orthorhombic Ta-W compound Ta3W13 (Amm2, #38), ε_[010] = +2%, uniaxial by r²SCAN => distance from W to its farthest first-shell neighbor 2.821 angstrom, average Poisson strain -0.584 %